First-principles data

At the HSE06-D3(BJ)//r2SCAN+rVV10 with a ωB97M-V cluster correction level, the reaction O-SiH3* + H2Se → O-SiH2(SeH)* + H2 (co-reactant's ligand exchange; following O-H* + SiH3(NiPr2) → O-SiH3* + HNiPr2; the grafted Si is bonded to one O of the surface) on (101) surface of α-cristobalite SiO$_2$ with 4.9 Q³ silanols per nm² (1.63 nm² surface cell) (remark: not checked against measurements) shows an energy change on reactant adsorption (adsorbed minus separated) of -0.46 eV, an overall reaction energy ΔE (isolated reactants → isolated products) of -0.72 eV, a ΔE (separated reactants → adsorbed products, before desorption) of -0.82 eV and a gaseous product desorption energy of 0.10 eV.